* AuAg3 intermetallic (P6_3/mmc), (0001) slab, 11.8 Å thick: PET-MAD-S 1.6 (machine-learned potential) surface energy 0.90 J/m²
* Si3C2Ge (I-4m2), (100) surface, 8.2 Å film: DFT (r2SCAN) (remark: doubtful: it includes the strain energy of another functional's geometry) surface energy 1.35 J/m²
* monoclinic ZrO2 (P21/c), (100) surface, 5.1 Å film: rigid-ion Morse (force field) surface energy 2.60 J/m²; vs lab value: ZrO2 (monoclinic, P21/c): mean surface energy = 3.4 J/m² (surface enthalpy, anhydrous surface, averaged over facets, calorimetry on nanoparticles)
* IPZn2(11-20) slab (P3m1), 4.0 Å thick: revPBE+D3 (remark: doubtful: it includes the strain energy of another functional's geometry) surface energy 0.49 J/m²
* CsRbCu2O4 (cesium rubidium copper oxide) (Amm2), (010) slab, 5.1 Å thick: DFT (PBEsol) surface energy 0.15 J/m²
* CrB-type GeY(010) slab, 21.5 Å thick: PW91 (remark: doubtful: it includes the strain energy of another functional's geometry) surface energy 0.95 J/m²
* xenotime O4PY(110) slab (I4_1/amd), 4.9 Å thick: DFT (PBEsol) surface energy 0.93 J/m²
* PdAu2 (I4/mmm), (001) surface, 17.8 Å film: DFT (r2SCAN) (remark: doubtful: it includes the strain energy of another functional's geometry) surface energy 1.12 J/m²
* CuSe (copper selenide) (F-43m), (110) slab, 7.6 Å thick: PBE+D4 surface energy 0.70 J/m²
* KMgAs (potassium magnesium arsenide) (P4/nmm), (100) slab, 4.6 Å thick: RPBE (remark: doubtful: it includes the strain energy of another functional's geometry) surface energy 0.43 J/m²
* cubic K2SiF6 (Fm-3m), (110) surface, 8.6 Å film: PET-MAD-S 1.6 (machine-learned potential) surface energy 0.25 J/m²
* sinoite (N2OSi2), (110) slab, 4.7 Å thick: PBE+D4 (remark: doubtful: it includes the strain energy of another functional's geometry) surface energy 2.01 J/m²